Calculated properties

In2GaAs3 (P63mc) / PBEsol+D3(BJ) / mean atomic volume: 25.6 Å^3/atom